DFT results

Calculations on α-lithium gallate with a calculation of effective masses (r²SCAN on HSE06's structure, without spin-orbit coupling) yield a m$_{h}$* along the lightest direction of 1.39 mₑ, a m$_{h}$* along the heaviest direction of 1.66 mₑ, a splitting between the top two valence bands at the VBM of 1.03 eV, a smallest splitting between the lowest and next conduction bands near the conduction band minimum of 2.92 eV and a smallest separation ΔE$_{min}$ to the next band for near-edge hole states of 0.10 eV.
With anisotropic Eliashberg theory in PBEsol, we obtain for NaAuBi (F-43m) an anisotropic Eliashberg T$_{c}$ of 0.0 K.
With DFT-HSE06, we obtain for CsAgF4 (I-4m2) a calculated electronic band gap of 4.26 eV.
With DFT-r2SCAN, we obtain for rhombohedral lithium bismuthate (R$\bar{3}$) a mass density of 7.05 g cm⁻³, an energy relative to the most stable decomposition products of 47 meV atom⁻¹ and an E$_{coh}$ of 3.77 eV per atom.
In the lab, CuO (monoclinic, C2/c) shows a formation enthalpy of -155.2 kJ/mol (298 K). Calculations on tetragonal cupric oxide (P4$_{2}$/mmc) with DFT-r2SCAN yield a formation energy per atom of -0.76 eV per atom.
Calculations on tetragonal KBiF4 (P4/mmm) with DFT-r2SCAN yield a mass density of 5.48 g cm⁻³ and an E$_{coh}$ of 3.88 eV per atom.
Calculations on BiTaS2 (P63/mmc) with r²SCAN+rVV10, from the optical spectrum yield a plasma frequency of the conduction electrons of 5.29 eV.
With r²SCAN+rVV10, we obtain for orthorhombic RbKAsP$_{2}$ (Fmmm) a mass density of 2.81 g cm⁻³, an energy relative to the most stable decomposition products of 17 meV atom⁻¹ and an E$_{coh}$ of 2.92 eV per atom.